Simulation summary

## BaAu3Ni2 (P6/mmm)
r2SCAN results
ΔH$_f$: -0.26 eV/atom

## AgIn$_8$ (I4/mmm)
OFR2 results
remark: doubtful: it includes the strain energy of another functional's geometry
ΔH$_f$: 0.03 eV/atom

## Zr4HfMoN6 (C2/m)
r2SCAN results
ΔH$_f$: -1.40 eV/atom

## WCo4 (I4/m)
PBEsol results
ΔH$_f$: 0.00 eV/atom

## C6H21BN3P (Cc)
r2SCAN+D3(BJ) results
ΔH$_f$: -0.19 eV/atom

## Hf4Ta4TeSe3 (I4mm)
BEEF-vdW results
ΔH$_f$: -0.65 eV/atom

## Sr$_4$Te$_3$ (R$\bar{3}$m)
LDA results
remark: doubtful: it includes the strain energy of another functional's geometry
ΔH$_f$: -1.44 eV/atom

## YCuGeS$_3$ (P2$_1$/m)
MS2 results
remark: doubtful: it includes the strain energy of another functional's geometry
ΔH$_f$: -1.04 eV/atom

## Cd$_2$Nb$_2$O$_7$ (C2/m)
SCAN results
remark: doubtful: it includes the strain energy of another functional's geometry
ΔH$_f$: -2.38 eV/atom

## NbNi8 (I4/mmm)
r2SCAN results
remark: doubtful: it includes the strain energy of another functional's geometry
ΔH$_f$: -0.10 eV/atom

## Pb$_2$FeWO$_6$ (Fm$\bar{3}$m)
r2SCAN results
ΔH$_f$: -1.76 eV/atom

## Ta2NbSe4 (Pm)
LDA results
remark: doubtful: it includes the strain energy of another functional's geometry
ΔH$_f$: -0.81 eV/atom

## Ag4In3 (I4/mmm)
PBEsol results
ΔH$_f$: -0.03 eV/atom

## ordered In$_{0.5}$Al$_{0.5}$Te (R$\bar{3}$m)
optB88-vdW results
ΔH$_f$: -0.39 eV/atom

## PbSiN$_2$ (I$\bar{4}$2d)
PBEsol results
remark: doubtful: two programs disagree under PBEsol
ΔH$_f$: -0.45 eV/atom

## Ca3MgFe2O9 (P-3m1)
PBEsol results
ΔH$_f$: -2.12 eV/atom

## AgBSe$_2$ (I$\bar{4}$2d)
PET-OMat-S (machine-learned potential) results
ΔH$_f$: -0.06 eV/atom

## rhombohedral InGaAl2Sb4 (R3m, no. 160)
LDA results
remark: doubtful: it includes the strain energy of another functional's geometry
ΔH$_f$: -0.10 eV/atom

## Li$_3$NpS$_4$ (Fmmm)
PBEsol results
ΔH$_f$: -1.25 eV/atom

## Rb2HfCl4Br2 (C2/m)
PET-OMat-S (machine-learned potential) results
ΔH$_f$: -2.05 eV/atom

## AlSe$_2$ (P1)
r2SCAN+rVV10 results
remark: doubtful: it includes the strain energy of another functional's geometry
ΔH$_f$: -0.73 eV/atom

## MoRuAl (P$\bar{6}$m2)
r2SCAN+rVV10 results
ΔH$_f$: -0.14 eV/atom

## Ti$_5$Al$_2$C$_2$N (R$\bar{3}$m)
r2SCAN results
ΔH$_f$: -1.07 eV/atom

## HgZnSSe (R3m)
vdW-DF2 results
remark: doubtful: it includes the strain energy of another functional's geometry
ΔH$_f$: -0.33 eV/atom